Ag4TiTe2S2 [C2]; HSE06 hybrid DFT; max. Γ phonon freq. (computed cell) 388.9 cm⁻¹; enthalpy of mixing ΔH_mix from the I-42m end members Ag4TiTe4 and Ag4TiS4 1.873 meV per atom